{"formula": "orthorhombic LaNaPbTe3", "sg": "Imm2", "case": "temperature: 600, bands: hse06, carriers: holes, doping: 19", "xc": "strained cells' levels (r²SCAN, without spin-orbit coupling)", "hole deformation potential Ξ_h [eV]": 1.0}
{"formula": "monoclinic Cu2Te4TlV", "sg": "Cc", "case": "temperature: 600, bands: hse06, carriers: holes, doping: 19", "xc": "strained cells' levels (r²SCAN, without spin-orbit coupling)", "hole deformation potential Ξ_h [eV]": 1.3}
{"formula": "BaSn3S4", "sg": "Pm", "xc": "strained cells' levels (r²SCAN, without spin-orbit coupling)", "hole deformation potential Ξ_h [eV]": 2.6}
{"formula": "monoclinic SSe8", "sg": "C2", "xc": "strained cells' levels (r²SCAN, without spin-orbit coupling)", "hole deformation potential Ξ_h [eV]": 1.5}
{"formula": "orthorhombic Au2GaInTe4", "sg": "I222", "case": "temperature: 600, bands: hse06, carriers: holes, doping: 19", "xc": "strained cells' levels (r²SCAN, without spin-orbit coupling)", "hole deformation potential Ξ_h [eV]": 2.2}
{"formula": "orthorhombic As4GaK", "sg": "Pnma", "case": "temperature: 900, bands: hse06, carriers: holes, doping: 19", "xc": "strained cells' levels (r²SCAN, without spin-orbit coupling)", "hole deformation potential Ξ_h [eV]": 2.7}
{"formula": "InGaAs2", "sg": "I-42d", "case": "temperature: 300, bands: hse06, carriers: holes, doping: 19", "xc": "strained cells' levels (r²SCAN, without spin-orbit coupling)", "hole deformation potential Ξ_h [eV]": 1.8}
{"formula": "monoclinic AsAuTe", "sg": "C2/c", "case": "temperature: 600, bands: hse06, carriers: holes, doping: 19", "xc": "strained cells' levels (r²SCAN, without spin-orbit coupling)", "hole deformation potential Ξ_h [eV]": 1.9}
{"formula": "monoclinic Cd2SSe3", "sg": "Pm", "xc": "strained cells' levels (r²SCAN, without spin-orbit coupling)", "hole deformation potential Ξ_h [eV]": 2.2}
{"formula": "trigonal AlGa12InN14", "sg": "P3", "xc": "strained cells' levels (r²SCAN, without spin-orbit coupling)", "hole deformation potential Ξ_h [eV]": 2.4}
{"formula": "orthorhombic Au2InTe4Tl", "sg": "I222", "case": "temperature: 600, bands: hse06, carriers: holes, doping: 19", "xc": "strained cells' levels (r²SCAN, without spin-orbit coupling)", "hole deformation potential Ξ_h [eV]": 1.7}
{"formula": "trigonal AgTe2Y", "sg": "P3m1", "case": "temperature: 900, bands: hse06, carriers: holes, doping: 19", "xc": "strained cells' levels (r²SCAN, without spin-orbit coupling)", "hole deformation potential Ξ_h [eV]": 2.1}
{"formula": "monoclinic As3Ge2P", "sg": "Cm", "case": "temperature: 900, bands: hse06, carriers: holes, doping: 19", "xc": "strained cells' levels (r²SCAN, without spin-orbit coupling)", "hole deformation potential Ξ_h [eV]": 1.0}
{"formula": "HgInAlSe4", "sg": "I-4", "xc": "strained cells' levels (r²SCAN, without spin-orbit coupling)", "hole deformation potential Ξ_h [eV]": 2.4}
{"formula": "monoclinic AgCuP4", "sg": "P2_1", "case": "temperature: 600, bands: hse06, carriers: holes, doping: 19", "xc": "strained cells' levels (r²SCAN, without spin-orbit coupling)", "hole deformation potential Ξ_h [eV]": 2.7}
{"formula": "orthorhombic AlBiNaSb3", "sg": "Pnma", "case": "temperature: 600, bands: hse06, carriers: holes, doping: 19", "xc": "strained cells' levels (r²SCAN, without spin-orbit coupling)", "hole deformation potential Ξ_h [eV]": 2.5}